DFT-HSE06 gives Ni replacing Al (Ni_Al) (site 1 of 3) in Ca₂Pt₃CuAl₄ [C222, #21] (1 in 12) a DOS within ~0.4 eV of EF of 0.367 states/eV per atom. DFT-HSE06 predicts that F replacing C (F_C) in rock-salt hafnium carbide (1 in 16) has a DOS within ~0.4 eV of EF of 0.152 states/eV per atom. DFT-r2SCAN predicts that TiMoCu [P4/nmm, #129] has a DOS within ~0.4 eV of EF of 0.528 states/eV per atom. rev-vdW-DF2 predicts that a neutral Ta vacancy (V_Ta) (site 2 of 2) in Ta₂Nb₄C₃ [Cm, #8] (27-atom cell) has a DOS within ~0.4 eV of EF of 0.530 states/eV per atom. DFT-PBEsol gives La₄PtNi₂Pd [Pmm2, #25] a DOS within ~0.4 eV of EF of 0.788 states/eV per atom, a G_VRH of 19.32 GPa, an E_VRH of 53.33 GPa, a maximum zone-centre vibrational frequency of the computational cell of 131.6 cm-1, a ΔE_mix vs. Pmm2 La₄PtPd₃ and Pmm2 La₄PtNi₃ of 9.502 meV per atom and a VRH Poisson's ratio of 0.380. DFT-r2SCAN predicts that HfInN2 [P4/nmm] has a DOS within ~0.4 eV of EF of 0.167 states/eV per atom. N12 predicts that Heusler ZrAu2In [Fm-3m] has a DOS within ~0.4 eV of EF of 0.385 states/eV per atom. DFT-HSE06 predicts that a neutral Ta vacancy (V_Ta) (site 1 of 3) in Zr₃Ta₃Al₂C₄ [P3m1, #156] (36-atom cell) has a DOS within ~0.4 eV of EF of 0.199 states/eV per atom. DFT-PBEsol gives Fe4Se3S3 [R32] a DOS within ~0.4 eV of EF of 0.824 states/eV per atom, a degree of spin polarisation around EF of -23.54 % and a largest local spin magnetic moment μ_spin of 0.649 Bohr magnetons. DFT-PBEsol gives Cl replacing P (Cl_P) (next to 4 Hf and 2 Sc) in Sc₃Hf₅P₈ [R3̄m, #166] (6.25% Cl) a DOS within ~0.4 eV of EF of 0.360 states/eV per atom. DFT-r2SCAN predicts that Co replacing Mn (Co_Mn) in MnGa₁₂ [Im3̄, #204] (1 in 4) (remark: doubtful) has a DOS within ~0.4 eV of EF of 0.373 states/eV per atom and a degree of spin polarisation around EF of -8.83 %. r2SCAN+rVV10 predicts that Fe substituting for Pt in Ti3Rh2Pt2 [C2/m] (1 in 8) has a DOS within ~0.4 eV of EF of 0.688 states/eV per atom.